{"formula": "orthorhombic ordered Sc0.5In1.5ZnN", "sg": "Amm2, orthorhombic", "xc": "r2SCAN", "average distance from In to its 2 nearest neighbors [Å]": 2.517}
{"formula": "tetragonal Rh5Pt2", "sg": "I4/mmm, tetragonal", "case": "(100) surface, t_film = 5.4 Å", "xc": "PBEsol", "remark": "doubtful: the cells may differ in a second way, such as a distortion that only some of them made, so their differences needn't come from the stated change", "D(E) averaged from about 0.2 eV below to about 0.2 eV above E_F [states/eV per atom]": 1.929}